Computed values

Crystal, Symmetry, Case, Method, Remark, CBM depth below vacuum [eV]
ordered Ga0.2Al0.8P0.2As0.8 (100), Imm2, 4.0 Å film, LDA, -, 3.7
La2CoSi (11-20), R3m, 8.1 Å film, LDA, -, 3.2
Te2SeO7, -, "vanadium atom occupying a Te lattice site in a sheet, 1 in 8", HISS, doubtful, 5.6
TlZnCl3 (001), C2/m, 9.7 Å film, HSE06, -, 2.5
CdGeN2, -, "(010) film, about 14 Å thick (on the ordered crystal's own axes)", PBEsol, -, 4.9
Pb2HgO2Cl2 (110), C2/m, 7.3 Å film, r2SCAN, -, 3.6
RbKMgH4, I4mm, "(100) surface, 8.1 Å film", r2SCAN, -, 0.4
GaAl2AsSb2 (100), I-4m2, 10.6 Å film, HISS, -, 4.1
AgCuF6 (11-20), R-3, 5.2 Å film, r2SCAN, -, 8.7
Sr2PbSnO6 (010), P2_1/c, 8.8 Å film, HISS, -, 4.7
ScSe2, -, "V_Se[0] (4-fold site) in a sheet, 36-atom cell", PBEsol, -, 4.4
ZnAlSbTe (11-20), R3m, 4.3 Å film, LDA, -, 3.5
SbSeCl, C2/m, "sheet, 2 layers", r2SCAN+D3(BJ)-ATM, -, 4.8
FrLuS2 (11-20), R-3m, 9.9 Å film, r2SCAN, -, 1.7
ThNiPb, F-43m, "(110) surface, 9.3 Å film", HSEsol+SOC, -, 3.4
Ca2RuH6 (111), Fm-3m, 8.2 Å film, HSE12s, -, 0.9
SrO2, -, "(100) film, about 10 Å thick", r2SCAN, -, 1.3
Ba2SrSeO6 (110), Fm-3m, 11.8 Å film, r2SCAN, -, 2.4
ordered Sc0.6In0.2Ga0.2N (010), Imm2, 4.5 Å film, r2SCAN, -, 2.6
InGeS3, -, sheet, mBEEF, -, 4.9
Cd2HgZn2Se5, R3m, "(11-20) surface, 6.3 Å film", HISS, -, 3.9
Ca2SiS4 (001), Fddd, 11.2 Å film, PBEsol, -, 3.4
Ba2AuSb, -, "(110) film, about 12 Å thick (on the ordered crystal's own axes), with As for the outermost Sb", PBEsol, -, 2.5
NaCuF3, Pnma, "(100) surface, 11.1 Å film", TASK, -, 5.4
Ga2AlAsSe3 (010), Cm, 3.9 Å film, PBEsol, -, 3.5
SrAuP (001), P2_13, 6.5 Å film, HSE06, -, 3.4
CoAs2O6 (11-20), P-31m, 7.2 Å film, r2SCAN, not the ground state, 5.6
Pb2O3, Pnma, "(001) surface, 5.9 Å film", HSE06, -, 3.5
K4H3F, I4/mmm, "(100) surface, 8.2 Å film", PBEsol, -, 0.7
ScAgP2Se6, P-31c, "sheet, 4 layers", rVV10, -, 4.3
LiYbO2, -, "(001) film, about 7 Å thick, with Er for the outermost Yb", PBEsol, 4f levels left out, 3.2
Ag2PbBr4 (110), C2/m, 12.7 Å film, HISS, -, 3.6